Simulation summary

Crystal  Space group  System  Functional  Remark  Result
LaMgTiN3  C2/c  -  r²SCAN  -  formation enthalpy -1.54 eV per atom
tetragonal Rb3KB4F16  #115  -  r²SCAN  -  formation enthalpy -3.25 eV per atom
tetragonal CrNbGe  #129  -  r²SCAN  -  bulk modulus B0 154 GPa
orthorhombic MnSr2OS3  #36  -  r²SCAN  -  V/N 23.6 A^3/atom
orthorhombic Mn8Ca5Sr3O24(1 1 0) surface  #26  -  r2SCAN+U  -  surface energy per unit area 1.54 J/m^2
monoclinic HfNiY3N5  #12  -  r²SCAN  -  ρ 7.48 g cm⁻³; E_hull (compound itself excluded from the hull) 34 meV per atom; E_coh 6.32 eV per atom; N(EF) 0.09 per eV per atom
monoclinic gallium orthoborate  #12  -  r²SCAN  -  ρ 5.25 g cm⁻³; E_coh 5.72 eV per atom
orthorhombic BiCa2O4  #55  -  r²SCAN  -  shear modulus 55 GPa; Young modulus 142 GPa
orthorhombic Sc5Ge2  #62  -  r²SCAN  -  ρ 4.02 g cm⁻³; E_hull (compound itself excluded from the hull) 60 meV per atom; E_coh 4.63 eV per atom; N(EF) 0.39 per eV per atom
NbO  Pm-3m  -  r²SCAN  -  shear modulus 159 GPa; Young modulus 395 GPa
SnS2  P42/nmc  -  r2SCAN+rVV10  -  exfoliation energy (E_exf) 17.5 meV/Å^2; monolayer ionization potential 6.38 eV; isolated-layer net areal moment density m/A 0 μB per nm²; computed difference between the minimum direct gap and the fundamental band gap of the freestanding monolayer 0.29 eV; computed bulk-to-monolayer band-gap widening 0.59 eV
VB2O4  C2/c  double counting: following, bands: pbesol, kelvin: 600  PBEsol+DMFT at 600 K, paramagnetic  -  largest long-time local moment (z component, paramagnetic DMFT) 2.93 Bohr magnetons; maximum instantaneous local moment along a single axis (DMFT) 3.00 Bohr magnetons
orthorhombic Fe2TmBaO5  #51  -  r2SCAN+U  4f moments left out  net spin moment 0.00 μB per atom
monoclinic Nd2Tb4O10  #8  -  r²SCAN  4f levels left out  computed band gap 4.57 eV
monoclinic CuPdVP2  #11  -  r2SCAN+rVV10  -  ρ 7.00 g cm⁻³; E_hull (compound itself excluded from the hull) 34 meV per atom; E_coh 4.66 eV per atom; N(EF) 0.53 per eV per atom
Ca2Bi2(PO4)3Cl  P1  -  HSE  -  computed band gap 4.69 eV